Simulation summary

According to r2SCAN+rVV10, a loss peak (mostly the scissor of NH2 bonded to Si) in the infrared difference spectrum (after less before, reacting groups only, field normal to the surface, 20 cm-1 line width) of the step Mo(CO)6 → Mo(CO)5* + CO on NH2/NH-terminated β-Si3N4(0001) (6.0 NH2 nm⁻², 6.0 NH nm⁻²) (1.5 nm² per periodic cell) (remark: not checked against measurements; the product may have lower forms) has a magnitude of the negative IR difference peak per cell, as the intensity of one line of equal height of 110 km/mol. At the r2SCAN+rVV10 level, a loss peak (mostly the Si-O stretch of O bonded to In and Si) in the infrared difference spectrum (after less before, reacting groups only, field normal to the surface, 20 cm-1 line width) of the step In-O-H* + HfCl4 → In-O-HfCl3* + HCl (earlier: InMe3 binds at O-H and loses Me as CH4, then H2O replaces the grafted group's Me with OH, releasing CH4 (twice)) on SiO2(101) (α-cristobalite, 4.9 single silanols/nm²) (1.6 nm² per periodic cell) (remark: not checked against measurements; the product may have lower forms) shows a magnitude of the negative IR difference peak per cell, as the intensity of one line of equal height of 150 km/mol.